Simulation summary

* orthorhombic C₃H₇NNiO₇ (P2₁2₁2₁): r2SCAN+U+rVV10 shifted to the HSE06 gap refractive index at long wavelengths 1.57, electronic permittivity 2.45, refractive index at 589 nm 1.58, birefringence at long wavelengths 0.063, birefringence at 589 nm 0.067, Abbe number 52
* rhombohedral LiTl(BF₄)₂ (R3̄): r2SCAN shifted to the HSE06 gap refractive index at long wavelengths 1.48, electronic permittivity 2.20, refractive index at 589 nm 1.50, birefringence at long wavelengths 0.004, birefringence at 589 nm 0.004, Abbe number 59
* monoclinic dicesium sodium ferricyanide (P2₁/c): r2SCAN shifted to the HSE06 gap refractive index at long wavelengths 1.62, electronic permittivity 2.61, refractive index at 589 nm 1.64, birefringence at long wavelengths 0.008, birefringence at 589 nm 0.008, Abbe number 37
* β-aluminium telluride: r2SCAN+rVV10 shifted to the HSE06 gap refractive index at long wavelengths 2.60, electronic permittivity 6.78, refractive index at 589 nm 2.84, birefringence at long wavelengths 0.077, birefringence at 589 nm 0.161, onset of direct absorption at 1 per μm 2.78 eV
* tetragonal zinc beryllium sulfide Zn₄BeS₅ (I4̄m2): r2SCAN shifted to the HSE06 gap refractive index at long wavelengths 2.27, electronic permittivity 5.17, refractive index at 589 nm 2.35, birefringence at long wavelengths 0.015, birefringence at 589 nm 0.016, Abbe number 23
* rhombohedral nickel silicide NiSi₆₄ (R3̄m): r2SCAN shifted to the HSE06 gap refractive index at long wavelengths 3.42, electronic permittivity 11.7, refractive index at 589 nm 3.92, birefringence at long wavelengths 0.036, birefringence at 589 nm 0.066, onset of direct absorption at 1 per μm 1.78 eV
* triclinic calcium chromium tungsten oxide Ca₂CrWO₆ (P1̄): r2SCAN+U shifted to the HSE06 gap refractive index at long wavelengths 2.30, electronic permittivity 5.27, refractive index at 589 nm 2.42, birefringence at long wavelengths 0.052, birefringence at 589 nm 0.128, onset of direct absorption at 1 per μm 1.69 eV
* K2YbI4 (I4/mmm): r2SCAN shifted to the HSE06 gap+SOC refractive index at long wavelengths 1.75, electronic permittivity 3.07, refractive index at 589 nm 1.82, birefringence at long wavelengths 0.037, birefringence at 589 nm 0.078, onset of direct absorption at 1 per μm 2.52 eV
* Tl2Cr3O12 (Pbcn): r2SCAN shifted to the HSE06 gap refractive index at long wavelengths 2.18, electronic permittivity 4.76, refractive index at 589 nm 2.30, birefringence at long wavelengths 0.016, birefringence at 589 nm 0.020, Abbe number 13
* monoclinic C₅H₅BO₄ (P2₁/c): r2SCAN+rVV10 shifted to the HSE06 gap refractive index at long wavelengths 1.75, electronic permittivity 3.05, refractive index at 589 nm 1.80, birefringence at long wavelengths 0.397, birefringence at 589 nm 0.444, Abbe number 17
* Sr2Zn7F18 (P-1): r2SCAN shifted to the HSE06 gap refractive index at long wavelengths 1.50, electronic permittivity 2.26, refractive index at 589 nm 1.51, birefringence at long wavelengths 0.011, birefringence at 589 nm 0.011, Abbe number 93
* Rb2MnBr3Cl (Ama2): r2SCAN+U+rVV10 shifted to the HSE06 gap refractive index at long wavelengths 1.68, electronic permittivity 2.81, refractive index at 589 nm 1.70, birefringence at long wavelengths 0.016, birefringence at 589 nm 0.018, Abbe number 36